Calculated properties

amorphous HfO2 with 6.7 OH per nm², reaction O-H* + APTES → O-Si(OEt)2(C3H8N)* + EtOH (APTES = (3-aminopropyl)triethoxysilane), 1.19 nm² cell, gas at 10 Pa by transition-state theory on r2SCAN+rVV10 (remark: this method missed its lab check on sticking probabilities; one patch of a glass that a learned potential made; with estimated vibrations) => log10 of the net rate per site in s⁻¹, ignoring competing reactions (150 °C) 1.3, log10 of the net rate per site in s⁻¹, ignoring competing reactions (250 °C) 3.3, log10 of the net rate per site in s⁻¹, ignoring competing reactions (350 °C) 3.4, log10 of the net rate per site in s⁻¹, ignoring competing reactions (450 °C) 2.3
bare TiN(100) surface, reaction [C5H7O2]* + Mo(MeCp)(CO)2(NO) → [C5H7O2]Mo(MeCp)(CO)(NO)* + CO (Mo(MeCp)(CO)2(NO) = dicarbonyl(methylcyclopentadienyl)(nitrosyl)molybdenum) at a full inhibitor layer of acetylacetone (enol) (bound by Hacac → C5H7O2* + ½ H2; 3.4 per nm²), less one molecule per cell,, surface cell area 1.78 nm², p = 10 Pa by transition-state theory on rev-vdW-DF2//r2SCAN+rVV10 (remark: not checked against measurements; an unconfirmed saddle; other bonds change too; with estimated vibrations) => log10 of the net rate per site in s⁻¹, ignoring competing reactions (150 °C) -24.1, log10 of the net rate per site in s⁻¹, ignoring competing reactions (250 °C) -20.1, log10 of the net rate per site in s⁻¹, ignoring competing reactions (350 °C) -17.4
a-SiO2 slab with 4.1 surface OH per nm², reaction O-[C3H9Si]* + TaCl5 → O-TaCl4* + [C3H9Si]Cl at a full inhibitor layer of (dimethylamino)trimethylsilane (bound by SiMe3(NMe2) + H* → SiC3H9* + C2H7N; 2.8 per nm²), less one molecule per cell,, surface cell area 1.45 nm², p = 10 Pa by transition-state theory on optB88-vdW//r2SCAN+rVV10 (remark: not checked against measurements; one patch of a glass that a learned potential made; the slab has a lower form; with estimated vibrations) => log10 of the net rate per site in s⁻¹, ignoring competing reactions (250 °C) -8.0, log10 of the net rate per site in s⁻¹, ignoring competing reactions (400 °C) -6.3, log10 of the net rate per site in s⁻¹, ignoring competing reactions (550 °C) -5.3
bare Mo(110) surface, reaction Hf(NMe2)4 → Hf(NMe2)3* + NMe2* (Hf(NMe2)4 = tetrakis(dimethylamido)hafnium) at a full inhibitor layer of pyridine (bound by pyridine → C5H4N* + ½ H2; 4.6 per nm²), surface cell area 1.54 nm², p = 10 Pa by transition-state theory on optB88-vdW//r2SCAN+rVV10 (remark: not checked against measurements; a higher saddle may lie on the way; with estimated vibrations) => log10 of the net rate per site in s⁻¹, ignoring competing reactions (150 °C) -42.4, log10 of the net rate per site in s⁻¹, ignoring competing reactions (250 °C) -35.5, log10 of the net rate per site in s⁻¹, ignoring competing reactions (350 °C) -30.8
a-Al2O3 slab with 7.2 surface OH per nm², reaction O-H* + MoCl5 → O-MoCl4* + HCl at a full inhibitor layer of 1,2,4-triazole (bound by triazole + OH* → C2H2N3* + H2O; 2.7 per nm²), less one molecule per cell,, surface cell area 1.11 nm², p = 10 Pa by transition-state theory on HSE06-D3(BJ)//r2SCAN+rVV10 (remark: not checked against measurements; one patch of a glass that a learned potential made; the slab has a lower form; with estimated vibrations) => log10 of the net rate per site in s⁻¹, ignoring competing reactions (250 °C) 4.1, log10 of the net rate per site in s⁻¹, ignoring competing reactions (400 °C) 4.1, log10 of the net rate per site in s⁻¹, ignoring competing reactions (550 °C) 4.0
hydroxylated monoclinic ZrO2(-111), with 4.5 bridging OH per nm², reaction [C6H6N]* + Ru(tmm)(CO)3 → [C6H6N]Ru(tmm)(CO)2* + CO (Ru(tmm)(CO)3 = tricarbonyl(trimethylenemethane)ruthenium) at a full inhibitor layer of aniline (bound by aniline + OH* → C6H6N* + H2O; 2.3 per nm²), less one molecule per cell,, 1.33 nm² cell, gas at 10 Pa by transition-state theory on rev-vdW-DF2//r2SCAN+rVV10 (remark: not checked against measurements; an unconfirmed saddle; the separated products may be too high; with estimated vibrations) => log10 of the net rate per site in s⁻¹, ignoring competing reactions (150 °C) -14.9, log10 of the net rate per site in s⁻¹, ignoring competing reactions (250 °C) -12.0, log10 of the net rate per site in s⁻¹, ignoring competing reactions (350 °C) -10.1
bare Ru(0001), reaction Hf(NMe2)4 → C8H23HfN4* + H* (by C-H scission; Hf(NMe2)4 = tetrakis(dimethylamido)hafnium) at a full inhibitor layer of benzaldehyde (bound by benzaldehyde → C7H5O* + ½ H2; 2.5 per nm²), 1.57 nm² cell, gas at 10 Pa by transition-state theory on optB88-vdW//r2SCAN+rVV10 (remark: not checked against measurements; assumes that the H is carried off; the inhibitors move aside, over an unknown barrier; with estimated vibrations) => log10 of the net rate per site in s⁻¹, ignoring competing reactions (150 °C) 2.6, log10 of the net rate per site in s⁻¹, ignoring competing reactions (250 °C) 0.8, log10 of the net rate per site in s⁻¹, ignoring competing reactions (350 °C) -0.4
bare W(110) surface, reaction Zr(NMe2)4 → C8H23N4Zr* + H* (by C-H scission; Zr(NMe2)4 = tetrakis(dimethylamido)zirconium) at a full inhibitor layer of aniline (bound by aniline → C6H6N* + ½ H2; 2.0 per nm²), surface cell area 1.48 nm², p = 10 Pa by transition-state theory on optB88-vdW//r2SCAN+rVV10 (remark: not checked against measurements; assumes that the H is carried off; its electronic state is in doubt; with estimated vibrations) => log10 of the net rate per site in s⁻¹, ignoring competing reactions (150 °C) 0.1, log10 of the net rate per site in s⁻¹, ignoring competing reactions (250 °C) -1.3, log10 of the net rate per site in s⁻¹, ignoring competing reactions (350 °C) -2.2
Cl-passivated Si(100)-2×1 with each dimer atom bonded to one Cl, reaction AsH3 → AsH2* + H* (opening one of the surface's Si-Si bonds), surface cell area 1.18 nm², p = 10 Pa by transition-state theory on rev-vdW-DF2//r2SCAN+rVV10 (remark: this method missed its lab check on sticking probabilities; the product can fall back, so it assumes a further step that takes 1 s; with estimated vibrations) => log10 of the net rate per site in s⁻¹, ignoring competing reactions (150 °C) -20.8, log10 of the net rate per site in s⁻¹, ignoring competing reactions (250 °C) -16.8, log10 of the net rate per site in s⁻¹, ignoring competing reactions (350 °C) -15.7, log10 of the net rate per site in s⁻¹, ignoring competing reactions (450 °C) -15.4
amorphous Si3N4, surface groups: 4.3 NH2/nm² + 4.3 NH/nm², reaction Mo(C6H6)2 → Mo(C6H6)* + C6H6 at a full inhibitor layer of acetic acid (bound by AcOH + NH2* → C2H3O2* + NH3; 4.3 per nm²), less one molecule per cell,, surface cell area 1.16 nm², p = 10 Pa by transition-state theory on r2SCAN+rVV10 (remark: not checked against measurements; a structure isn't fully relaxed; its edge-sharing tetrahedra may be unusually reactive; one patch of a glass that a learned potential made; the slab has a lower form; with estimated vibrations) => log10 of the net rate per site in s⁻¹, ignoring competing reactions (150 °C) -9.6, log10 of the net rate per site in s⁻¹, ignoring competing reactions (250 °C) -7.2, log10 of the net rate per site in s⁻¹, ignoring competing reactions (350 °C) -5.6
bare Cu(111) surface, reaction Ru(tmm)(CO)3 → Ru(tmm)(CO)2* + CO* (Ru(tmm)(CO)3 = tricarbonyl(trimethylenemethane)ruthenium) at a full inhibitor layer of pivalic acid (bound by tBuCOOH → C5H9O2* + ½ H2; 3.4 per nm²), surface cell area 1.48 nm², p = 10 Pa by transition-state theory on optB88-vdW//r2SCAN+rVV10 (remark: not checked against measurements; an unconfirmed saddle; the inhibitors move aside, over an unknown barrier; the product can fall back, so it assumes a further step that takes 1 s; with estimated vibrations) => log10 of the net rate per site in s⁻¹, ignoring competing reactions (150 °C) -27.8, log10 of the net rate per site in s⁻¹, ignoring competing reactions (250 °C) -24.4, log10 of the net rate per site in s⁻¹, ignoring competing reactions (350 °C) -22.6
a-TiO2 slab with 4.1 surface OH per nm², reaction butanal → butanal* (bound by its C and its O), surface cell area 1.46 nm², p = 10 Pa by transition-state theory on HSE06-D3(BJ)//r2SCAN+rVV10 (remark: r2SCAN+rVV10 missed its lab check on sticking probabilities; one patch of a glass that a learned potential made; the product can fall back, so it assumes a further step that takes 1 s; with estimated vibrations) => log10 of the net rate per site in s⁻¹, ignoring competing reactions (150 °C) -7.0, log10 of the net rate per site in s⁻¹, ignoring competing reactions (250 °C) -8.2, log10 of the net rate per site in s⁻¹, ignoring competing reactions (350 °C) -9.2, log10 of the net rate per site in s⁻¹, ignoring competing reactions (450 °C) -9.9
bare cubic TaN(100), distorted, reaction H2 → H* + H* (with one H going to the surface's N), surface cell area 1.54 nm², p = 10 Pa by transition-state theory on r2SCAN+rVV10 (remark: this method missed its lab check on barriers; a structure isn't fully relaxed; the ideal slab's distortion is peculiar to this cell; the product can fall back, so it assumes a further step that takes 1 s; with estimated vibrations) => log10 of the net rate per site in s⁻¹, ignoring competing reactions (150 °C) -5.0, log10 of the net rate per site in s⁻¹, ignoring competing reactions (250 °C) -6.0, log10 of the net rate per site in s⁻¹, ignoring competing reactions (350 °C) -6.8, log10 of the net rate per site in s⁻¹, ignoring competing reactions (450 °C) -7.3
bare Pt(111) surface, reaction HfCl4 → HfCl3* + Cl* at a full inhibitor layer of aniline (bound by aniline → aniline*; 1.8 per nm²), surface cell area 1.67 nm², p = 10 Pa by transition-state theory on r2SCAN+rVV10 (remark: not checked against measurements; from a constrained structure, not a true saddle; the product can fall back, so it assumes a further step that takes 1 s; the top may be a constrained point on the way into the layer; with estimated vibrations) => log10 of the net rate per site in s⁻¹, ignoring competing reactions (150 °C) 4.2, log10 of the net rate per site in s⁻¹, ignoring competing reactions (250 °C) 4.1, log10 of the net rate per site in s⁻¹, ignoring competing reactions (350 °C) 3.4